Q: What does HSE06 on r²SCAN geometries give for an In atom (bonded to 5 O; 3.43 Å from the defect) at interstitial H (charge +1; as a hydroxyl; nearest metals In at 2.7 Å, Zn at 2.8 Å, In at 2.8 Å, In at 3.1 Å and In at 3.1 Å) in a-InGaZnO4 model prepared by cooling at 270 K/ps (remark: such values missed their lab check, which had only other elements; a learned potential made the glass; includes a lasting rearrangement of the glass)?
A: The ¹¹⁵In quadrupole coupling C_Q (eQV_zz/h) is 334 MHz.